DFT results

rev-vdW-DF2 gives the band of the umbrella of CH3 bonded to Si (2 modes per cell) at the reacting site before the step O-H* + SiMe3(NMe2) → O-SiMe3* + HNMe2 on (101) face of α-cristobalite SiO₂ bearing 2.4 –OSi(CH3)3 and 2.4 –OH groups per square nanometer (slab model with a cell area of 1.6 nm²) (remark: not checked against measurements; one of several forms of this termination) an infrared intensity (per cell, field normal to the surface) of 1.5 km/mol.